Simulation summary

| compound | space group | case | theory | result |
|---|---|---|---|---|
| Lu2Si2O7 | P43212, No. 96 | - | r2SCAN meta-GGA | distance to the next valence band 0.00 eV |
| InVRu2 | P4/mmm, No. 123 | 99Ru nuclear gamma resonance (NGR) spectrum | r2SCAN meta-GGA | isomer shift against Ru metal (Ru) -0.29 mm/s; quadrupole coupling (Ru) -0.04 mm/s; field gradient Vzz (Ru) -0.51 ×10²¹ V/m²; field gradient's asymmetry (Ru) 0.00 |